Calculated properties

G₀W₀@r²SCAN + r²SCAN+rVV10 relaxation energies predicts that Ge_Te in ordered Mg0.75Cd0.25Te (#215) (ordered alloy) (remark: spin-orbit coupling matters here, and is left out; a charge may not be stable; an unsure finite-size correction; the host's gap may be too narrow; not converged with the cell's size; not checked against measurements) has a (4+/2+) CTL above the VBM of 0.49 eV.